Simulation summary

Task: estimate the SevenNet-l3i5 (machine-learned potential) result for In$_{2}$Te (space group Cmcm) (pressure: 1 GPa).
Answer: cell volume per atom 31.0 A^3/atom